Calculated properties

TASK run on N on O's site with added F near the interface of amorphous SiO2 on amorphous InGaZnO4 (model 2), 3.5 Å into the amorphous InGaZnO4 from interface 1 (remark: one site in one model; a metastable level in HSE06; includes a wider rearrangement of the stack; an unsure charge correction; the same calculation in HSE06 missed its lab check) finished: +6/+5 trap level above the valence band edge of amorphous InGaZnO4 = 1.10 eV
HISS run on oxygen interstitial near the heterointerface of an amorphous HfO2 film on amorphous InGaZnO4, 1.1 Å into the amorphous HfO2 from interface 2, bonded to 1 Hf + 1 O + 1 Zn at charge +2, bonded to 3 Hf at charge -2 (remark: one site in one model; a metastable level in HSE06; its depth differs with its charge; the same calculation in HSE06 missed its lab check) finished: +2/+1 trap level above the valence band edge of amorphous InGaZnO4 = 1.98 eV, +1/0 trap level above the valence band edge of amorphous InGaZnO4 = 1.31 eV